At the r2SCAN+U level, Bi₂NiO₆Pt (space group #146) shows a bulk modulus of 127 GPa. At the r²SCAN level, Al₂CoFeIr₂Zr₂ (space group #115) shows a bulk modulus of 197 GPa. According to r²SCAN, I₃NdO₉ (space group #14) has a bulk modulus of 37 GPa. According to r²SCAN, Ag₃GeS₄ (space group #121) has a bulk modulus of 63 GPa.